DFT results

(2×1) Si$_{0.5}$Ge$_{0.5}$(100) with one hydrogen atom chemisorbed on each atom of the surface dimers, etch step (*Ge)2(*SiH)GeH + F(g) → (*Ge)2(*SiH)Ge• + HF(g) (F• taking H), lateral cell size: 1.22 nm²; HSE06-D3(BJ)//r2SCAN+rVV10 (remark: this method missed its lab check on barriers; no saddle was found; one random arrangement of the alloy; semilocal DFT tends to lower or remove radicals' barriers); effective activation energy E$_a$,eff (largest rise from any state to any subsequent state, desorption included) 0.20 eV
ZrO$_2$/SiO$_2$ bilayer on (001) silicon, Zr atom (bonded to 8 O at 2.09 to 2.48 Å; 2.2 Å into the amorphous ZrO2 from the SiO2/ZrO2 interface nearest the channel's upper face) in a stack; r2SCAN ΔSCF on HSE06 geometries (remark: atoms' shifts narrowly missed their lab check; one small model of the interface; a final state kept from drawing electrons into an empty level); E$_B$ − ⟨E$_B$⟩ for Zr 3d (average taken inside the amorphous ZrO$_2$) 0.33 eV
Al (Fm-3m); PBEsol + Boltzmann transport with electron-phonon scattering; resistivity due to electron-phonon scattering at 295 K 2.35 micro-ohm cm; phonon-limited electron mean free path at 295 K, calculated as ρλ divided by the phonon-limited resistivity 21.4 nm
gas-phase DI process GeH$_2$(C$_2$H$_4$) + e⁻ → C$_2$H$_4$ + [GeH$_2$]⁺ (loosely bound adduct of its fragments) + 2 e⁻; PBE0-D3(BJ)//ωB97X-D3(BJ) (remark: not checked against measurements); thermochemical threshold E$_{th}$(0 K) 9.72 eV
the aqueous cleavage of the Si-N bond of Si(NH2)3-NHSiF3 (a cluster model of silicon nitride) by F⁻, 3 further explicit waters, etchant at 1 mol/L, associative path; r2SCAN-D4/SMD//B3LYP-D4 (remark: this method missed its lab check; ωB97M-V's Si-N barriers are far below those from measured etch rates); effective activation Gibbs energy at 25 °C (maximum rise above the lowest preceding minimum, reactants included) 70.6 kJ/mol; log10 of the Eyring rate constant per bond (s⁻¹) at 25 °C and 1 M etchant 0.4
hydrogenated amorphous carbon (a-C:H) with 36% H (modelled as C96H54), one HCl molecule, at one cell's bottleneck, in a ring of 27 C atoms, centred 1.48 Å from the nearest atom of the undisturbed glass, closest contact H to C 1.45 Å; transition-state theory on r2SCAN+rVV10 (remark: not checked against measurements; the glass is a bond-switching model; for the intact gas, which may also react with the glass; uncertain by an order of magnitude or more; a real film may be far more permeable); log10 of that cell's dilute-gas permeability in mol/(m s Pa) at 200 °C -53.5; log10 of that cell's dilute-gas permeability in mol/(m s Pa) at 400 °C -42.3
reaction Ta(N(CH3)2)N* + H* → TaN* + HN(CH3)2* on N-terminated ε-TaN(10-11); r2SCAN+rVV10//rev-vdW-DF2 (remark: the same calculation in rev-vdW-DF2 missed its lab check; the saddle is only one stage's, and another may be higher; a lower path, on which other bonds change too, may exist; DFT didn't follow the whole path); E$_a$ relative to separately adsorbed reactants 2.67 eV
a-InGaZnO$_4$ (cooling rate 270 K/ps), Zn atom (bonded to 4 O; 2.48 Å from the defect) at interstitial H (charge -1; as a hydroxyl; nearest metals Zn at 2.4 Å, Zn at 2.5 Å, In at 2.7 Å, In at 2.8 Å and Ga at 3.2 Å); r²SCAN (remark: such values missed their lab check; a learned potential made the glass; metals trap two of the electrons, and in HSE06 such forms are almost never as stable as charge +1); ⁶⁷Zn NQCC (C_Q) -29.7 MHz; EFG asymmetry parameter η 0.49
loss of AsH$_3$ from YCl$_3$(AsH$_3$) to give YCl$_3$ in the gas phase; CCSD(T)//ωB97X-D3(BJ) (remark: not checked against measurements); dissociation energy at 0 K 0.73 eV
cubic boron nitride, Fe atom occupying a B lattice site (Fe$_{B}$); DD-RSH-CAM; nearest-neighbour Fe–N distance, charge state +2 1.79 angstrom; Fe displacement from the ideal lattice site, charge state +2 0.01 angstrom; nearest-neighbour Fe–N distance, charge state +1 1.72 angstrom; Fe displacement from the ideal lattice site, charge state +1 0.01 angstrom; nearest-neighbour Fe–N distance, charge state 0 1.81 angstrom; Fe displacement from the ideal lattice site, charge state 0 0.00 angstrom
the reaction CH3CNHC* → CH3CNC* + H* on Ru(10-15); harmonic transition-state theory on r2SCAN+rVV10//rev-vdW-DF2 (remark: the same calculation in rev-vdW-DF2 missed its lab check on barriers); lg(k$_{fwd}$/s⁻¹) at 200 °C 1.0; lg(k$_{fwd}$/s⁻¹) at 300 °C 3.1; lg(k$_{fwd}$/s⁻¹) at 400 °C 4.6; log10 k$_b$ (s⁻¹ per site, unit coverages) at 300 °C 0.4
non-crystalline In-Ga oxide of metal composition In:Ga = 1:1, O atom (of a hydroxyl; neighbours Ga at 1.92 Å (which has 5 O), In at 2.21 Å (6 O), In at 2.52 Å (6 O); H at 0.969 Å; 0.97 Å from the defect) at interstitial H (charge +1; as a hydroxyl; nearest metals Ga at 2.4 Å, In at 2.6 Å, Ga at 2.9 Å, In at 3.0 Å and In at 3.2 Å); r2SCAN with a full core hole (remark: such values missed their lab check; a learned potential made the glass); defect-induced shift of the same atom's O K-edge onset 2.25 eV; O K-edge XAS centroid shift vs. the same atom in the defect-free structure 1.04 eV
wurtzite gallium(III) nitride, Zr atom occupying a Ga lattice site (Zr$_{Ga}$), q = +1, n$_{def}$ = 1 × 10²⁰ cm⁻³, no scattering by free carriers; PBEsol (partly with r2SCAN force constants) + T-matrix and Boltzmann transport (remark: the same calculation in r2SCAN missed its lab check on dopants that give free carriers; the defect's scattering is probably a little low; from a small supercell, whose images affect the defect strongly); ⟨τ$_{ph}$-def⁻¹⟩ at 1 THz (IFC perturbation only) 0.10 ns⁻¹; ⟨τ$_{ph}$-def⁻¹⟩ at 1.5 THz (IFC perturbation only) 0.52 ns⁻¹; ⟨τ$_{ph}$-def⁻¹⟩ at 2 THz (IFC perturbation only) 1.7 ns⁻¹; ⟨τ$_{ph}$-def⁻¹⟩ at 3 THz (IFC perturbation only) 11 ns⁻¹; ⟨τ$_{ph}$-def⁻¹⟩ at 4 THz (IFC perturbation only) 38 ns⁻¹; ⟨τ$_{ph}$-def⁻¹⟩ at 6 THz (IFC perturbation only) 13 ns⁻¹
the gas-phase ligand exchange WCl6 + Al(CH3)3 → W(CH3)Cl5 + Al(CH3)2Cl; transition-state theory with Eckart tunneling on PBE0-D3(BJ)//ωB97X-D3(BJ) (remark: not checked against measurements); log10 of the high-pressure-limit rate constant (cm³ molecule⁻¹ s⁻¹) at 100 °C -23.8; log10 of the high-pressure-limit rate constant (cm³ molecule⁻¹ s⁻¹) at 200 °C -21.9; log10 of the high-pressure-limit rate constant (cm³ molecule⁻¹ s⁻¹) at 300 °C -20.6; log10 of the high-pressure-limit rate constant (cm³ molecule⁻¹ s⁻¹) at 400 °C -19.7
CuAu-ordered GaAlAs2 (P-4m2), Bi on Al's site, an ordered alloy; r2SCAN with HSE06 band edges (remark: such peaks were too low in GaN); vertical emission energy for radiative hole capture by the 0 state 0.82 eV
HN(CH$_3$)$_2$ on Al-terminated RuAl(100); rev-vdW-DF2 (remark: this method missed its lab check); adsorption energy E$_{ads}$ (negative = bound) -1.14 eV; formation energy (gas-phase references: CH$_4$, NH$_3$, H$_2$) 0.75 eV
free-standing (100) slab of nonpolar orthorhombic (Pbcn) Hf$_{0.5}$Zr$_{0.5}$O$_2$ with 4 cation layers, Miller indices referred to a 4.9 × 5.7 × 5.2 Å cell, alternating Hf and Zr planes, clean surface; one-shot HSE06 on r2SCAN+rVV10 orbitals and geometries (remark: not checked against measurements); surface energy σ (mean of both faces) 1.88 J/m^2; ΔE$_{tot}$ w.r.t. the bulk P21/c phase 954.4 meV per cation; energy of the uncleaved crystal above the bulk monoclinic phase (space group P21/c) 82.2 meV per cation
one F atom replacing one O atom in amorphous In-Ga-Zn oxide (In:Ga:Zn atomic ratio 5:1:6), oxygen site, nearest neighbors in the defect-free cell: Ga 1.90 Å, Zn 1.97 Å, In 2.11 Å, Zn 2.12 Å; HISS (remark: a learned potential made the glass; not checked against measurements; one site in one model; includes a lasting rearrangement of the glass); E$_{CBM}$ - E(+/−) -0.99 eV
N$_2$_i molecule in a-In-Ga-Zn-O at an In:Ga:Zn atomic ratio of 3:2:1, defect charge 0, in molecular form as N$_2$, without metal–nitrogen bonding; r²SCAN (remark: a learned potential made the glass); interatomic distance in the N–N bond 1.093 angstrom; highest local vibrational mode frequency of the defect (harmonic, frozen host) 2399 1/cm; mean q$_{Bader}$ of that N -0.03 e
gas-phase reaction Si(NMe2)3(StBu) → Si(NMe2)3(SH) + Me2C=CH2; r2SCAN-D4//PBE0-D3(BJ) (remark: not checked against measurements); reaction enthalpy at 298 K 65.2 kJ/mol
monoclinic hafnia, interstitial Zr diffusion, path: the lowest for long-range travel along one line, charge +2; HSE06 (remark: not checked against measurements); diffusion barrier 2.38 eV
breaking of the Si-O bond of SiF$_2$-O by HF under aqueous conditions in strained SiO$_2$ modeled as the cyclic cluster SiF$_2$O(SiH$_2$O)$_2$, 3 additional explicit water molecules, 1 M etchant, associative mechanism; ωB97M-V/SMD//B3LYP-D4 (remark: this method missed its lab check); effective activation Gibbs energy at 25 °C (maximum rise above the lowest preceding minimum, reactants included) 40.8 kJ/mol; log10 of the Eyring rate constant per bond (s⁻¹) at 25 °C and 1 M etchant 5.6; log k$_2$ (Eyring, per bond, k$_2$ in M⁻¹ s⁻¹, 25 °C, infinite dilution) 5.6
adsorbed methanol on the bare (110) surface of molybdenum, coverage 0.89 per nm², reacted: split into CH3O (on Mo) and H (on Mo), 1 O-H bond opened; RPBE (remark: the same calculation in r2SCAN+rVV10 missed its lab check; other products may be lower); reactive adsorption energy relative to the gas-phase molecule (negative = exothermic) -1.58 eV
Ga dangling bond back-bonded to three N atoms near the Al$_2$O$_3$/Al$_{0.25}$Ga$_{0.75}$N(0001) interface, 0.9 Å into the Al0.25Ga0.75N from interface 1, the Ga face, (0001), of Al0.25Ga0.75N against Al2O3, total charge 0, reaction: Ga• + HCl → Ga-Cl + H; r2SCAN+rVV10 (remark: one path at one site in one model; the released atom ends up bonded, not free; not checked against measurements); energy of the initial state with respect to the neutral dangling bond plus free HCl 1.68 eV; E$_{TS}$ relative to neutral DB + HCl(g) 1.73 eV; final-state energy on the reaction path, measured from the unreacted neutral dangling bond and isolated HCl 1.12 eV; reaction energy from isolated reactants to isolated products 1.21 eV